Relaxed structures from a DFT study of Pt on Hf's site in HfZrO4 (Pc); polar orthorhombic phase, Hf and Zr in alternate (001) planes

They can include metastable forms, forms that only their symmetry keeps from distorting, and reference structures, such as a clean host or a free molecule. Many lattices were held, and may come from another functional. Learned potentials proposed many of the starting structures, and made any amorphous part.

A supercell with the defect (23 Hf, 96 O, 1 Pt and 24 Zr atoms, charge -3, net moment 1 μB), relaxed in HSE06:
144
Lattice="-5.2731 -10.1022 5.0861 -5.25 5.0511 -10.1482 5.2808 -5.0511 -10.1641" pbc="T T T"
Zr -0.133 -1.105 -17.845
O -1.411 -4.869 -16.478
O -1.375 0.209 -16.471
O -0.7 -2.187 -15.94
Hf -2.462 -6.232 -15.219
Hf 0.218 -3.853 -15.209
Hf -2.41 -1.17 -15.231
O -1.16 -4.859 -13.95
O -3.804 -0.179 -13.955
O -1.177 0.19 -13.967
O -3.794 -5.178 -13.942
O -1.949 -7.238 -13.439
O -4.554 -2.865 -13.41
O 0.729 -2.851 -13.407
O -1.919 -2.171 -13.429
O -4.559 -7.994 -12.932
Zr -2.773 -8.968 -12.696
Zr -0.13 -6.213 -12.688
Zr -2.767 -3.849 -12.669
Zr -0.137 -1.172 -12.703
Zr -2.788 1.203 -12.667
Zr -5.43 -6.195 -12.633
Zr 2.579 -3.775 -12.594
O 3.696 -5.091 -11.543
O -4.039 -10.306 -11.382
O -1.377 -9.912 -11.44
O -4.032 -5.232 -11.382
O 1.153 -5.193 -11.398
O -1.435 -4.875 -11.4
O -4.034 -0.202 -11.4
O -1.391 0.18 -11.42
O -0.706 -7.231 -10.865
O -3.353 -2.855 -10.856
O -5.967 -2.205 -10.867
O -0.741 -2.201 -10.895
O -5.958 -7.185 -10.759
O 1.853 -2.854 -10.786
O -3.308 2.124 -10.806
O -3.269 -7.973 -10.717
Hf -2.462 -11.265 -10.215
Hf -5.062 -8.909 -10.156
Hf 0.204 -8.916 -10.177
Hf -2.447 -1.166 -10.152
Hf -2.452 -6.243 -10.127
Hf 2.81 -6.215 -10.134
Hf -5.087 -3.876 -10.119
Hf 0.136 -3.881 -10.141
Hf -5.073 1.172 -10.118
O -3.825 -10.282 -8.887
O -1.199 -9.901 -8.921
O 1.356 -5.273 -8.89
O -3.835 -5.238 -8.871
O -6.463 -4.879 -8.88
O -1.23 -4.876 -8.872
O -3.822 -0.207 -8.867
O -6.446 0.155 -8.871
O -1.186 0.165 -8.91
O 3.909 -4.916 -8.843
O -1.938 -12.289 -8.547
O 3.354 -7.285 -8.355
O -7.156 -2.204 -8.363
O -1.927 -2.192 -8.367
O -4.569 -7.939 -8.293
O 0.695 -7.928 -8.35
O -7.208 -7.216 -8.311
O -1.929 -7.214 -8.299
O -4.553 -2.884 -8.325
O 0.676 -2.907 -8.317
O -4.572 2.164 -8.331
Zr -0.176 -11.289 -7.701
Zr -2.788 -8.927 -7.618
Zr 2.488 -8.921 -7.611
Zr -5.428 -6.23 -7.594
Zr -0.154 -6.238 -7.604
Zr -8.106 -3.892 -7.569
Zr -2.783 -3.867 -7.594
Zr 2.47 -3.921 -7.636
Zr -5.426 -1.193 -7.581
Zr -0.153 -1.197 -7.625
Zr -2.799 1.2 -7.617
O 1.186 -10.278 -6.358
O -9.128 -5.413 -6.437
O -1.416 0.175 -6.353
O -1.062 -12.502 -6.323
O -4.027 -10.295 -6.344
O -1.391 -9.929 -6.332
O -4.018 -5.241 -6.325
O 1.236 -5.233 -6.328
O -1.398 -4.865 -6.32
O -6.614 -4.817 -6.324
O -4.054 -0.177 -6.307
O -8.592 -2.771 -5.9
O -3.335 -7.92 -5.787
O 1.911 -7.9 -5.794
O -5.98 -7.239 -5.796
O -0.708 -7.247 -5.779
O 1.926 -2.865 -5.758
O -3.346 -2.84 -5.8
O -5.97 -2.173 -5.761
O -0.711 -2.194 -5.812
O -3.358 2.196 -5.827
Hf -2.41 -11.302 -5.061
Hf -5.088 -8.927 -5.09
Hf 0.186 -8.934 -5.079
Hf -7.756 -6.187 -5.079
Hf -2.44 -6.23 -5.069
Hf -5.076 -3.866 -5.074
Hf 0.195 -3.847 -5.05
Hf -2.443 -1.15 -5.038
Pt 0.037 -12.894 -4.701
O -3.844 -10.303 -3.847
O -1.229 -9.882 -3.817
O -3.811 -5.216 -3.817
O -6.444 -4.883 -3.825
O -1.181 -4.888 -3.811
O -3.787 -0.148 -3.775
O -1.156 0.188 -3.831
O -9.029 -5.334 -3.706
O -4.55 -7.929 -3.308
O -7.165 -7.264 -3.263
O -1.934 -7.223 -3.269
O -4.572 -2.861 -3.263
O -1.915 -2.229 -3.324
O -2.006 -12.238 -3.171
O 0.695 -2.874 -3.241
Zr -2.801 -8.927 -2.566
Zr -5.418 -6.246 -2.553
Zr -0.155 -6.236 -2.53
Zr -2.777 -3.859 -2.529
Zr -0.15 -1.136 -2.457
O -4.051 -10.284 -1.295
O -1.424 -9.903 -1.255
O -4.056 -5.236 -1.267
O -1.427 -4.89 -1.25
O -3.354 -7.9 -0.78
O -5.988 -7.246 -0.777
O -3.37 -2.851 -0.739
O -0.72 -2.239 -0.691
Hf -2.467 -11.275 0.02
Hf -5.096 -8.926 -0.024
Hf -2.457 -6.257 0.016
O -3.851 -10.246 1.21
O -3.815 -5.201 1.237
O -4.527 -7.865 1.688
